{"compound": "La₅YIr₃", "space_group": "Cm", "method": "DFT-r2SCAN", "crystallographic density Dx [g/cm3]": 7.68, "energy above the convex hull of competing phases [meV per atom]": 26, "atomization energy per atom [eV/atom]": 5.69, "density of states at the Fermi level [per eV per atom]": 0.87}
{"compound": "Ni₇Pt₂₅", "space_group": "R-3m", "method": "DFT-r2SCAN", "crystallographic density Dx [g/cm3]": 18.87, "energy above the convex hull of competing phases [meV per atom]": 5, "atomization energy per atom [eV/atom]": 5.54, "density of states at the Fermi level [per eV per atom]": 0.82}
{"compound": "Hg₂Mn₃O₈", "space_group": "C2/m", "method": "r2SCAN+U", "crystallographic density Dx [g/cm3]": 7.57, "energy above the convex hull of competing phases [meV per atom]": -6}
{"compound": "NaAlS₂", "space_group": "R-3m", "method": "DFT-r2SCAN", "crystallographic density Dx [g/cm3]": 2.65, "energy above the convex hull of competing phases [meV per atom]": 41, "atomization energy per atom [eV/atom]": 4.02}